First-principles data

Compound  Symmetry  Functional  Result
Sr2Ca3V3O13  P-1  r²SCAN+U  crystallographic density D_x 3.68 g/cm^3; decomposition energy ΔE_d (compound minus competing phases) 3 meV per atom
CaY2O4  Fd-3m, No. 227  DFT (r2SCAN)  crystallographic density D_x 4.23 g/cm^3; decomposition energy ΔE_d (compound minus competing phases) 56 meV per atom; cohesion energy 6.72 eV/atom
LiGeSeS  P-1, No. 2  r²SCAN+D4  crystallographic density D_x 3.56 g/cm^3; decomposition energy ΔE_d (compound minus competing phases) 23 meV per atom
SrZr2N3  P-3m1  DFT (r2SCAN)  crystallographic density D_x 6.34 g/cm^3; decomposition energy ΔE_d (compound minus competing phases) -9 meV per atom; cohesion energy 6.29 eV/atom; N(E_F) 0.22 per eV per atom